DFT results

Q: What does DFT (r2SCAN) give for an O vacancy near the interface of orthorhombic HfO2(100) on amorphous SiO2 (0.7 Å into the orthorhombic HfO2 from interface 1, at a site bonded to 2 Hf) (remark: one site in one model; shallow levels aren't counted; a lower state of another sort isn't counted)?
A: The stable charge with the Fermi level at the VBM of orthorhombic HfO2 is 2 e and the stable charge with the Fermi level at the CBM of orthorhombic HfO2 is 0.00 e.